polar orthorhombic (Pca21) HfO2 ((011) film at +3% biaxial strain) was studied in HSE06 on r2SCAN+rVV10 geometries (remark: not checked against measurements), where its computed band gap equals 6.1 eV.
Al/Ta co-substituted rutile TiO₂ (4 Al and 4 Ta per 8 f.u., each replacing one Ti) (most stable ordering identified (P-421m), optimized at zero stress) was studied in DFT (LDA) (remark: not checked against measurements), where its computed band gap equals 2.6 eV.
Within r2SCAN+rVV10, baddeleyite-type (P21/c) Hf₀.₅Zr₀.₅O₂ with 1.56% of O sites left empty and no charge compensation of the vacancies (film constrained in plane to the (111) net of the polar phase, biaxially strained by 0%, own lowest-energy orientation, alloy modeled by one Hf₁₆Zr₁₆O₆₃ SQS) (remark: not checked against measurements; the monoclinic phase is strongly distorted) is found to have a computed band gap (counting any defect levels) of 1.8 eV.
tetragonal P42/nmc Hf₀.₅Zr₀.₅O₂ with Y substituting 6.25% of the cation sites and charge-compensating vacancies on 1.56% of the O sites (film constrained in plane to the (111) net of the polar phase, biaxially strained by +2%, own lowest-energy orientation, alloy modeled by one Hf₁₅Zr₁₅Y₂O₆₃ SQS) was studied in HSE06 on r2SCAN+rVV10 geometries (remark: not checked against measurements; the tetragonal cell is distorted, and is tetragonal only on average), where its computed band gap (counting any defect levels) equals 5.5 eV.
antipolar orthorhombic (Pbca) HfO2 with Ti on 6.25% of the cation sites (stress-free, one quasi-random Hf30Ti2O64 cell) was studied in HSE06 on r2SCAN+rVV10 geometries (remark: not checked against measurements), where its computed band gap (counting any defect levels) equals 4.7 eV.
Within DFT-HSE06, (Y, Ta)-codoped t-HfO₂ (P42/nmc) with dopants on 3.12% and 3.12% of cation sites, respectively (relaxed lattice parameters and positions (zero stress), one Hf₃₀YTaO₆₄ SQS, no configurational averaging) (remark: not checked against measurements; the tetragonal cell is distorted, and is tetragonal only on average) is found to have a computed band gap (counting any defect levels) of 5.7 eV.
polar orthorhombic Hf₀.₅Zr₀.₅O₂ (space group 29) with a cation-site Ge fraction of 6.25% (ε = +1% (biaxial), (001) film, Hf₁₅Zr₁₅Ge₂O₆₄ SQS supercell, uniform P reversal, oxygen moving across the cation planes via a Pbcm structure) was studied in HSE06 on r2SCAN+rVV10 geometries, where its computed band gap (at the transition state) equals 5.0 eV.
Within HSE06 on r2SCAN+rVV10 geometries, (La, Ta)-codoped t-HfO₂ (P42/nmc) with dopants on 3.12% and 3.12% of cation sites, respectively (relaxed lattice parameters and positions (zero stress), one Hf₃₀LaTaO₆₄ SQS, no configurational averaging) (remark: not checked against measurements; the tetragonal cell is distorted, and is tetragonal only on average) is found to have a computed band gap (counting any defect levels) of 5.6 eV.